According to RPBE, interstitial C at the coincidence interface of Si-terminated CoSi2(111) with Ta-terminated WC-type TaN(0001) (one solute atom per 0.86 nm², matched at 7:12 surface cells, rotated by 10.9°, TaN strained by -2.2% and -2.2%) (remark: the same calculation in r2SCAN missed its lab check; an idealized interface, with no sites tried inside the TaN; it's nearly two separate defects in one place; the conductor would break within itself first) has an effect of solute on work of separation, per solute atom, Rice-Wang (positive = cohesion-enhancing, negative = embrittling), CoSi₂-side fracture surface carrying the solute of 0.77 eV. At the rev-vdW-DF2 level, cyclo[C(CH₂O)CHCHCHCH](ads) on Pt(111) shows a nearest surface Pt distance from adsorbate O of 2.01 Å, a nearest surface Pt distance from adsorbate C of 2.10 Å, an oxygen–carbon bond length in the adsorbate of 1.40 Å and a r_max(C–C), adsorbate-internal bonds of 1.51 Å. According to RPBE on r²SCAN geometries, Mo on Si's site in TiSi2 (space group Cmcm) (the lowest of the inequivalent sites) (remark: not checked against measurements) has a defect formation energy of dissolved Mo, chemical potentials fixed by bulk Mo and bulk Si of 1.24 eV. At the r²SCAN+rVV10 level, a free-standing (100) film of 8 cation layers cut from tetragonal (P42/nmc) Hf0.5Zr0.5O2 (indexed on a 3.6 × 3.6 × 5.2 Å cell, Hf and Zr in alternate planes, with 5 H2O taken up on each face per 37 Å² cell) (remark: not checked against measurements; it may have no barrier to the lower form; some molecules are loosely bound and turn easily; sensitive to the arrangement of H; only metastable) shows an absolute vacuum-level difference between the two surfaces of 0.02 eV. At the transition-state theory on RPBE//r²SCAN+rVV10 level, the reaction O-Ge(OEt)3* + NH3 → O-Ge(NH2)(OEt)2* + EtOH (co-reactant's ligand exchange; following O-H* + Ge(OEt)4 → O-Ge(OEt)3* + EtOH; the grafted Ge is bonded to one O of the surface) on SiO₂(101) (α-cristobalite, 4.9 single silanols/nm²) (1.63 nm² cell) (remark: r2SCAN+rVV10 missed its lab check on barriers; a higher saddle may lie on the way) shows a log10 reaction rate (s⁻¹ per free site, from the gas, 1 Torr, 100 °C) of -7.7, a log10 reaction rate (s⁻¹ per free site, from the gas, 1 Torr, 200 °C) of -5.9, a log10 reaction rate (s⁻¹ per free site, from the gas, 1 Torr, 300 °C) of -4.8, a log10 reaction rate (s⁻¹ per free site, from the gas, 1 Torr, 400 °C) of -4.0, a decadic logarithm of the unimolecular rate constant (s⁻¹) for reaction of the adsorbed complex at 100 °C of -1.6 and a decadic logarithm of the unimolecular rate constant (s⁻¹) for reaction of the adsorbed complex at 200 °C of 1.1. According to PBE0-D3(BJ)/SMD//B3LYP-D4, the Si–Si cleavage step in silicon wet etching by aqueous HF with H₃O⁺ (cluster model SiH(OH)₂-SiH₃) (3 further explicit waters, etchant at 1 mol/L, its parts already together, associative path) (remark: this method missed its lab check; the change with temperature is unreliable) has a log10 of the reaction rate per bond in 1/s from the Eyring equation at 80 °C with the preassociated etchant complex at 1 M of -3.8. At the RPBE//r²SCAN+rVV10 level, the reaction 1/2 Cl2(g) → Cl(surface) on initially bare 4H-SiC(11-20), after adsorbing 1.9 Cl per nm² (1.07 nm² cell) (remark: r2SCAN+rVV10 missed its lab check on metals) shows a mean energy change of the reaction on going from zero to this coverage of -1.84 eV. At the RPBE//rev-vdW-DF2 level, the acetylacetonate detachment step on Al–Ru-terminated RuAl(110) (Al(CH₃CH(CH₂)CH₃)2(acac)* → Al(CH₃CH(CH₂)CH₃)2* + acac*) (acac: acetylacetonate) (remark: the barrier may be too low, as DFT didn't follow the whole path; DFT didn't follow the whole path) shows an E_a,app (from the gas-phase reactant) of 1.53 eV. At the r2SCAN level, Nb at the Hf position neighboring F at the O position in monoclinic HfO₂ (in its lowest form at each charge) (remark: the pair may not be bound; not checked against measurements) shows a min eig(P_ij), elastic dipole tensor, q = +2, E_F − E_VBM = 0 (positive for expansion) of -10.2 eV, an elastic dipole tensor, middle principal component, q = +2, E_F at VBM, positive if the defect expands the lattice of 0.1 eV and a P_max(q = +2, E_F = E_VBM), largest eigenvalue of the elastic dipole tensor (positive = expansion) of 0.3 eV. At the r²SCAN-D4/SMD//B3LYP-D4 level, the aqueous reaction of water with the SiO₂ model cluster Si(OSiH₃)(OH)₂-OSiH₃ that breaks the Si–O bond (2 further explicit waters, in pure water, associative path) (remark: this method missed its lab check) shows an effective activation Gibbs energy at 25 °C (maximum rise above the lowest preceding minimum, reactants included) of 75.2 kJ mol⁻¹ and a log10 of the pseudo-first-order Eyring rate constant per bond in s⁻¹ at 25 °C in pure water of -0.4. At the RPBE level, a single W adatom on the W_0.75Cr_0.25 surface alloy on W(110) (alloyed in the top layer only) (remark: not checked against measurements; the slab's magnetism may be an artefact; the added element's arrangement is assumed) shows an E_a for hopping along the fast-diffusion direction of 1.386 eV. According to r²SCAN molecular dynamics, the recoil ejection of NH3 from the surface of pristine TiN(100) after an uptake of 11.2 H atoms nm⁻² (kick along the outward normal to the group NH3 as a whole, which has 1 N-Ti bond to the surface and whose N lies 0.49 Å below the highest atom, 0.71 nm² cell at 0 K, one trajectory after a recoil of 1.129 eV) (remark: may be off, as the trajectory didn't conserve energy well) has a sum of the sphere-projected local magnetic moments on the NH₃ at 16.3 fs of 0.00 μB, a sum of the sphere-projected local magnetic moments on the NH₃ at 34.3 fs of 0.00 μB, a sum of the sphere-projected local magnetic moments on the NH₃ at 61.3 fs of 0.00 μB, a sum of the sphere-projected local magnetic moments on the NH₃ at 92.8 fs of 0.00 μB and a sum of the sphere-projected local magnetic moments on the NH₃ at 127.3 fs of 0.00 μB. At the HSE06 level, Pt at the Ga position in cubic GaP (net spin 1 μB at charge 0 and 0 μB at charge -1) (remark: the spin is unsure) shows a (0/−) level relative to the valence band maximum of 0.90 eV and a (0/−) level's depth below the conduction band minimum of 1.36 eV. At the PBEsol on HSE06 geometries level, Mo at the Ge position in argutite (GeO₂) (charge +1, spin 1/2, about D2h symmetry, nucleus: O with 2 Ge at 1.91 to 1.92 Å and 1 Mo at 1.92 Å, 1.92 Å from the atom with the most spin, mean of 2 alike) shows an a_iso(¹⁷O) of 2.06 MHz, an electron–nuclear dipolar coupling constant T for ¹⁷O (A∥ = A_iso + 2T) of 1.23 MHz, an e²qQ/h for ¹⁷O of 4.39 MHz and a net unpaired spin inside the atomic Voronoi polyhedron of -0.004 electrons. According to HSE06, interstitial O near the a-Hf₀.₅Zr₀.₅O₂/a-SiO₂ interface (5.8 Å into the amorphous Hf0.5Zr0.5O2 from interface 2, bonded to 2 O at charge +2, bonded to 1 Hf + 2 Zr at charge -2) (remark: one site in one model; its depth differs with its charge; this method missed its lab check) has an A_iso(17O) of the atom with the highest spin population, q = -1 of -58.8 MHz. According to r2SCAN, an O atom (bonded to 3 In and 1 Zn; 2.72 Å from the defect) at interstitial H (charge -1; as H on metal; nearest metals In at 1.8 Å, In at 1.9 Å, Zn at 2.6 Å, In at 3.2 Å and Zn at 3.5 Å) in amorphous In-Zn mixed oxide with a molar In-to-Zn ratio of 2:1 (remark: such values missed their lab check; a learned potential made the glass; usually not the lowest form at this charge) has a C_Q(¹⁷O) of 4.16 MHz and an EFG tensor asymmetry of 0.15. According to r²SCAN+rVV10, the band of the antisymmetric Si-C stretch of C bonded to four Si (mixed with the bend of SiH bonded to C and two Si; skeletal bend at C bonded to four Si; one mode per cell) at the reacting site after the step SiH2Cl2(g) → SiHCl2* + H* (at the two atoms of one dimer (bare Si and bare C)) on clean (2 × 1) Si(001) surface (2.4 nm² cell) (remark: the product may have lower forms; less sure, as it couples to atoms that were held) has an assigned motion's contribution to the vibrational band of 56 %. At the HSE06 ΔSCF level, an In atom (bonded to 6 O at 2.03 to 2.27 Å; bonded to the added O; 4.6 Å into the amorphous InGaZnO4 from the interface) at interstitial O (charge -2; 3.6 Å into the amorphous InGaZnO4 from the interface) in a stack of amorphous SiO2 on amorphous InGaZnO4 (remark: atoms' shifts narrowly missed their lab check; one small model of the interface; includes a wider rearrangement of the stack) shows a change in the same atom's In 3d binding energy on introducing the defect of -0.95 eV. At the HSE06 + transition-state theory with r²SCAN prefactors level, an interstitial H₂ molecule in a-InGaO with In:Ga = 1:2 (mean over sites beside voids) (remark: a learned potential made the glass; not checked against measurements) shows a decimal logarithm of the lowest-barrier H₂ hopping rate per second at 100 °C, charge 0 of -0.3, a decimal logarithm of the lowest-barrier H₂ hopping rate per second at 250 °C, charge 0 of 3.3 and a decimal logarithm of the lowest-barrier H₂ hopping rate per second at 400 °C, charge 0 of 5.3. At the PBE0-D3(BJ)/SMD//B3LYP-D4 level, the Si-N bond-breaking reaction in wet etching of silicon nitride (modeled as a Si(NH₂)₃-N(SiH₃)₂ cluster) by aqueous OH⁻ with N(CH₃)₄⁺ (3 further explicit waters, etchant at 1 mol/L, its parts already together, associative path) (remark: this method missed its lab check; no saddle was found, so a constrained structure stands in for it) shows a Gibbs free energy change ΔG on going from the separated reactants to the second TS (Si–N scission) at 25 °C of 48.2 kJ mol⁻¹. According to LAK on r²SCAN geometries, an In atom (with a share of the trapped electrons; neighbours O at 2.13, 2.14 and 2.15 Å; nearest metal Zn at 2.50 Å; 3.14 Å from the defect) at interstitial H (charge -1; as a hydroxyl; nearest metals Zn at 2.5 Å, Zn at 2.6 Å, Zn at 2.6 Å, Zn at 2.7 Å and In at 2.7 Å) in amorphous In-Zn mixed oxide with a molar In-to-Zn ratio of 1:5 (remark: such values missed their lab check, which had only other elements; a learned potential made the glass; it may ionize in a larger cell; metals trap two of the electrons, and in HSE06 such forms are almost never as stable as charge +1; includes a lasting rearrangement of the glass) has a nuclear quadrupole interaction constant C_Q(¹¹⁵In) of 342 MHz and an EFG tensor asymmetry of 0.64. At the r2SCAN level, Al_Hf near the a-HfO₂/a-Al₂O₃ interface (1.1 Å into the amorphous HfO2 from interface 2, at a site bonded to 6 O, Fermi level at the VBM of amorphous HfO2, against fcc Al and hcp Hf) (remark: one site in one model; not checked against measurements) shows a ΔE_f, charge state 0 of 3.78 eV and a ΔE_f, charge state -1 of 4.19 eV. At the ωB97X-D3(BJ) level, the transition structure for formation of MoOF₃I and SiH₂FI via gas-phase ligand exchange of MoOF₄ with SiH₂I₂ (singlet path) shows a bond-breaking Mo···F distance of 2.04 Å, a Mayer bond order of the breaking Mo–F bond of 0.46, a bond-breaking Si···I distance of 2.50 Å, a Mayer bond order of the breaking Si–I bond of 0.88, a bond-forming Mo···I distance of 2.84 Å and a forming-bond Mo-I Mayer BO of 0.69. According to ωB97M-V/C-PCM//B3LYP-D4, the aqueous cleavage of the Si-Ge bond of Si(OH)-Ge at a corner of a ten-atom cage cut from silicon and capped with H, as on a (111) face, with Si elsewhere (a cluster model of SiGe) by HF2⁻ (3 further explicit waters, etchant at 1 mol/L, associative path) (remark: this method missed its lab check; no saddle was found, so a constrained structure stands in for it) has a Gibbs free energy change ΔG on going from the separated reactants to the second TS (Si–Ge scission) at 25 °C of 50.8 kJ mol⁻¹.